Computed values

* Cu/ZnO (000-1): DFT (r2SCAN) interface energy 1.35 J/m²